Calculated properties

DFT-r2SCAN run on YIn7Ge7O24(CO4) [P1] finished: net magnetic moment = 0.00 μB per atom
DFT-r2SCAN run on NiSiP [F-43m] finished: formation energy = -0.12 eV per atom
DFT-r2SCAN run on NiCuZnGa [F-43m] finished: density = 8.76 g/cm³, energy above competing phases = 55 meV/atom, cohesive energy = 3.43 eV/atom, states at Fermi level = 0.32 per eV per atom
DFT-PBEsol run on TaNb3N5(301) slab [Cm] finished: surface energy = 1.54 J/m²
r2SCAN+rVV10 run on Bi2Ge3O9 [P63/m] finished: shear modulus = 37 GPa, Young's modulus = 91 GPa
r2SCAN+U run on Ni16MoSi7O32 [P-43m] finished: net magnetic moment = 0.00 μB per atom
DFT-r2SCAN run on beta-UO2(SO4) [P21/c] finished: density = 4.72 g/cm³, energy above competing phases = 27 meV/atom, cohesive energy = 5.52 eV/atom [experiment: UO2(SO4) (phase not stated): density 5.24 g/cm³]
r2SCAN+D4 run on CdGe2I2Br4 [P-3m1] finished: density = 4.84 g/cm³, energy above competing phases = 15 meV/atom
DFT-HSE06 run on AgZn2AlTeS3 [Pmn21] finished: calculated least direct gap = 3.06 eV, calculated band gap with spin-orbit coupling = 2.79 eV
DFT-r2SCAN run on Cu6GaGe [Pmm2] finished: volume = 12.2 Å³ per atom
DFT-HSE06 run on Mg2HgTe3 [Cc] finished: calculated band gap = 2.07 eV
DD-r2SCANH with spin-orbit coupling run on Ca3Ta4O12F2 [R-3m] finished: calculated band gap = 6.02 eV
DFT-r2SCAN run on Mg5Ta4O15 [P1] finished: formation energy = -3.06 eV per atom
r2SCAN+rVV10 run on Li2ZnGaAlS5 [C2] finished: formation energy = -1.24 eV per atom
r2SCAN+rVV10 run on In7As5Te3 [R3m] finished: formation energy = -0.37 eV per atom
DFT-r2SCAN run on K5Na24 [Cmmm] finished: formation energy = 0.01 eV per atom